Q: What does r²SCAN+rVV10 give for the reaction Ga-O + H2 → Ga-H + H-O of one molecule with one Ga-O bond in InGaZnO₄ in the amorphous state (one typical site, d(Ga–O) = 2.01 Å, ∠Ga–O–X = 89°, 106° and 126° to this bond, attacked Ga coordination 5 O, leaving O coordination 2 Ga + 2 Zn) (remark: barely checked against measurements; a learned potential made the glass; other bonds change too; probably about 0.2 eV too low, to judge by coupled cluster on molecules; the search is unsure in glasses with a metal; reducing the cations instead may be far more favourable)?
A: The saddle-point energy (isolated molecule + pristine glass taken as zero) is 2.03 eV and the barrier height from the molecule's lowest-energy configuration adjacent to the bond is 0.23 eV.